Calculated properties

## Ti5N4 (space group I4/m)
DFT-PBEsol results
mass density: 5.30 g/cm^3
ΔE vs. competing phases: 15 meV per atom
N(E_F): 0.59 per eV per atom

## Fe2Pd7 (space group C2/m)
DFT-r2SCAN results
magnetic moment per atom: 1.00 μB per atom